PET-OMat-S (machine-learned potential) run on intermetallic Fe2PtNi5 [Pmmm, no. 47] finished: GH = 92.58 GPa, E_Hill = 235.6 GPa
bond-order (force field) run on wurtzite cadmium telluride [P6_3mc, no. 186], started as wurtzite finished: GH = 15.79 GPa, E_Hill = 41.47 GPa, stiffness matrix element C11 = 59.37 GPa, stiffness matrix element C12 = 27.84 GPa, stiffness matrix element C13 = 23.80 GPa, stiffness matrix element C33 = 63.43 GPa [experimental value: CdTe (F-43m): shear modulus = 14 GPa (polycrystal, 298 K), Young's modulus = 38.4 GPa]
DFT-PBE run on YN [Fm-3m], on the lattice of ScN finished: K0 = 402 GPa
HSE06@PBE run on InGa3Se3S [P3m1, no. 156], +2% biaxial strain in the (0001) plane, other dimensions held finished: calculated minimum direct band gap = 1.055 eV